First-principles data

Formula & Symmetry & Theory & Bulk modulus [GPa] & lab value \\
\hline
AlIn2Ga3Sb6 & P31m & MACE-MPA-0 (machine-learned potential) & 47 & - \\
AlGa3As4 & Pm-3m & PET-MAD-S 1.6 (machine-learned potential) & 83 & - \\
ordered Zn$_{0.2}$Cd$_{0.8}$S$_{0.8}$Se$_{0.2}$ & No. 8 & Stillinger-Weber (force field) & 63 & - \\
Mg$_3$ZnCd$_2$O$_6$ & No. 6 & MACE-MPA-0 (machine-learned potential) & 97 & - \\
Ta$_3$Ge$_2$Si$_4$ & No. 5 & MACE-MPA-0 (machine-learned potential) & 223 & - \\
Pt & Fm-3m & r2SCAN meta-GGA & 275 & bulk modulus = 276 GPa (fcc, 298 K, annealed) \\
ordered Cd$_{0.75}$Zn$_{0.25}$Te$_{0.5}$Se$_{0.5}$ & No. 35 & Stillinger-Weber (force field) & 52 & - \\
thallium & No. 229 & PBE+D3(BJ) & 32 & Tl (hcp, P63/mmc): bulk modulus = 35.9 GPa \\